Calculated properties

SCAN+rVV10 run on 3R-CuInO₂, Gd atom occupying an In lattice site, 1/7 substitution finished: net spin moment of the cell = 7 μB, largest spin moment on one atom = 6.827 μB
r2SCAN run on Y₃AlO₆ (Cmc2₁), Co atom occupying an Al lattice site, 1/4 substitution finished: net spin moment of the cell = 4 μB, largest spin moment on one atom = 2.811 μB
LDA run on GaAlAs₂ (P3m1), neutral vacant Ga site (site 1 of 3), 48-atom host supercell (remark: doubtful) finished: net spin moment of the cell = 1.047 μB
r2SCAN+D3(BJ) run on Y₃Sc₂InN₆ (P3̄m1), neutral interstitial N, 36-atom host supercell finished: net spin moment of the cell = 1 μB, largest spin moment on one atom = 0.165 μB
PBEsol run on CsCl-type CoSi (Pm-3m), Pd substituting for Co, 1 in 16 (remark: doubtful) finished: net spin moment of the cell = 6.718 μB
r2SCAN run on Mg3MnN3 (Cmcm), neutral N vacancy (5-fold site), 28-atom cell finished: net spin moment of the cell = 1 μB, largest spin moment on one atom = 2.912 μB
mTASK run on La₂ScAlO₆ (R3), neutral interstitial Al, 30-atom host supercell finished: net spin moment of the cell = 1 μB, largest spin moment on one atom = 0.260 μB
r2SCAN+rVV10 run on CuSiO₃ (Pmma), Ge atom occupying an O lattice site (2-fold site), 1/24 substitution (remark: not the ground state) finished: net spin moment of the cell = 8 μB, largest spin moment on one atom = 0.717 μB
r2SCAN run on ThP₂S₆ (P4₂/m), neutral vacant P site, 36-atom host supercell finished: net spin moment of the cell = 1 μB, largest spin moment on one atom = 0.245 μB
PBEsol run on BaH2SiP4O14 (P-1), N substituting for O (site 5 of 7), 7.14% N finished: net spin moment of the cell = 1 μB
r2SCAN+rVV10 run on CsLaPbF₆ (P3), neutral vacant F site (4-fold site), 27-atom host supercell finished: net spin moment of the cell = 1 μB, largest spin moment on one atom = 0.121 μB
LDA run on ZB GaAs, Ru atom occupying a Ga lattice site, 1/16 substitution (remark: doubtful) finished: net spin moment of the cell = 0.300 μB, largest spin moment on one atom = 0.111 μB
LDA run on CsIrS₂ (P6₃/mmc), Sb atom occupying a S lattice site, 1/16 substitution (remark: doubtful) finished: net spin moment of the cell = 0.246 μB, largest spin moment on one atom = 0.033 μB
PBEsol run on Sc₃GaO₆ (R3̄), Zn atom occupying a Ga lattice site (site 1 of 2), 1/4 substitution finished: net spin moment of the cell = 1 μB, largest spin moment on one atom = 0.142 μB
PBEsol run on Rb₂PdH₆ (Fm3̄m), neutral interstitial Rb, 36-atom host supercell (remark: doubtful) finished: net spin moment of the cell = 0.105 μB, largest spin moment on one atom = 0.010 μB
r2SCAN run on B-V₂O₅, C atom occupying an O lattice site (site 1 of 3), x_C = 5% finished: net spin moment of the cell = 2 μB, largest spin moment on one atom = 0.857 μB